trigonal BiInCuPd (space group P3m1, trigonal) | DFT-r2SCAN | mean density of states in a window of roughly ±0.4 eV centred on E_F 0.365 states/eV per atom
NiAs-type molybdenum mononitride | SCAN | mean density of states in a window of roughly ±0.4 eV centred on E_F 0.467 states/eV per atom
hexagonal Sn₄Ni₇ (space group P6̄m2, hexagonal) | MACE-MPA-0 (machine-learned potential) | formation energy per atom -0.2 eV/atom
HfTi (space group P-6m2), 1 + 1 superlattice | DFT-PBEsol | D_calc 9.775 g cm⁻³ | ⟨d_NN⟩ 2.965 Å | lattice parameter a 3.051 Å | c lattice constant 4.771 Å | average bond length from Hf to its 12 closest atoms 3.008 Å | average bond length from Ti to its 12 closest atoms 3.008 Å
monoclinic Ti₂Hf₂CN (space group P2, monoclinic), 2 + 2 superlattice | MACE-MPA-0 (machine-learned potential) | K_0 171 GPa
NbNBr, sheet, two layers, turned 180°, Br over Br | PBE+D3(BJ) | theoretical electronic band gap 0.0 eV
tetragonal Sn₂RbCsBr₆ (space group P4/mmm, tetragonal), 1 + 1 superlattice | PET-OMAD-S (machine-learned potential) | formation energy per atom -1.3 eV/atom
BiSnSbTe₄, 2D form, two layers, parallel, Te over Te | WC (remark: doubtful) | VBM depth below vacuum 5.0 eV
hexagonal Al₂B₂N₂AsP (space group P6̄m2, hexagonal), 3 + 3 superlattice | PET-OMat-S+D3(BJ) (machine-learned potential) | volume 14 A^3/atom
VSSe, sheet, two layers, turned 180°, Se over Se | DFT (LDA) | mean density of states in a window of roughly ±0.2 eV centred on E_F 0.851 states/eV per atom | maximum site-projected spin moment 0.001 μ_B
monoclinic CdPb₃Te₂Se₂ (space group P2₁/m, monoclinic), 2 + 2 superlattice | MACE-MPA-0 (machine-learned potential) | formation energy per atom -0.5 eV/atom
cubic lanthanum aluminate | PBE+D3(BJ) | theoretical electronic band gap 3.3 eV; vs experiment: LaAlO3 (perovskite): band gap 5.6 eV (d-state bandgap)